Task: estimate the HSE06 ΔSCF on r2SCAN+rVV10 geometries result for a C atom (in C4H12N, which has no bond to the surface; bonded to 3 H and C; one of 2 alike) of reacted HNEt2 (turned into C4H12N (with H from the slab, with no bond to the surface)) on α-cristobalite SiO2(101) with 4.9 single silanols per nm² (coverage 0.61 per nm²) (remark: its lab check passed, but had no case like this; other products may be lower).
Answer: core-level C 1s binding energy (from the vacuum level of the adsorbate-free surface, calibrated to one measured line) 290.94 eV